HSE run on α-Al2O3 (R-3c), Ga on Al's site next to interstitial Cu, charge +3, spin 1, about C1 symmetry, nucleus: Ga with 6 O at 1.85 to 2.20 Å, part of the defect, 3.78 Å from the atom with the most spin (remark: the isotropic part lacks core polarization) finished: principal ⁶⁹Ga hyperfine value (smallest in size) = -1.80 MHz, principal ⁶⁹Ga hyperfine value (middle in size) = -4.10 MHz, principal ⁶⁹Ga hyperfine value (largest in size) = -4.21 MHz